Compound  Space group  System  Theory  Result
hexagonal KVO4B  P-6, no. 174  -  r²SCAN  density 3.14 g/cm³; energy above competing phases 105 meV/atom; cohesive energy 5.78 eV/atom; states at Fermi level 0.11 per eV per atom
orthorhombic NiCuO2  Cmcm, no. 63  -  r²SCAN  density 6.68 g/cm³; energy above competing phases 21 meV/atom; cohesive energy 4.50 eV/atom
Rb2AuTaSe4  Fddd  -  GGA-PBE  density 5.29 g/cm³; energy above competing phases -83 meV/atom; cohesive energy 3.81 eV/atom
tetragonal Al2AcGe2  I4/mmm, no. 139  -  r²SCAN  density 6.42 g/cm³; energy above competing phases 69 meV/atom; cohesive energy 4.13 eV/atom; states at Fermi level 0.34 per eV per atom
Na2LiAgF6  Fm-3m  -  r²SCAN  density 3.61 g/cm³; energy above competing phases 122 meV/atom; cohesive energy 3.42 eV/atom
As4TeSe5  P1  -  r2SCAN+rVV10  density 4.92 g/cm³; energy above competing phases 45 meV/atom; cohesive energy 2.90 eV/atom
AgTcCl6  Pc  -  r2SCAN+rVV10  density 3.78 g/cm³; cohesive energy 3.07 eV/atom; states at Fermi level 0.277 per eV per atom
TaCo  Pm-3m  -  r²SCAN  density 13.75 g/cm³; energy above competing phases -59 meV/atom; cohesive energy 6.55 eV/atom; states at Fermi level 0.28 per eV per atom
TcO3  Pmmm  -  r²SCAN  density 4.46 g/cm³; energy above competing phases 30 meV/atom; cohesive energy 5.13 eV/atom; states at Fermi level 0.28 per eV per atom
hexagonal Tl3OsSc5  P63/mcm, no. 193  -  r²SCAN  density 8.47 g/cm³; cohesive energy 4.23 eV/atom; states at Fermi level 0.80 per eV per atom
tetragonal GaNi2MgH  P4/mmm, no. 123  -  LDA  density 6.86 g/cm³; states at Fermi level 0.29 per eV per atom
Tc2FeBe3  P63/mmc  no spin  r²SCAN  density 7.68 g/cm³; cohesive energy 4.99 eV/atom; states at Fermi level 0.316 per eV per atom
ThGeF8  P21/m  -  r2SCAN+rVV10  density 5.74 g/cm³; energy above competing phases -42 meV/atom; cohesive energy 5.31 eV/atom
rhombohedral KSi2O4Cl  R-3m, no. 166  -  r2SCAN+rVV10  density 2.07 g/cm³; energy above competing phases 75 meV/atom; cohesive energy 5.70 eV/atom
K3Mo2O7Br  P63/mmc  -  r2SCAN+rVV10  density 3.53 g/cm³; energy above competing phases 12 meV/atom; cohesive energy 5.00 eV/atom
cubic SnNiMnLi  F-43m, no. 216  -  GGA-PBE  density 6.65 g/cm³; cohesive energy 3.43 eV/atom; states at Fermi level 0.36 per eV per atom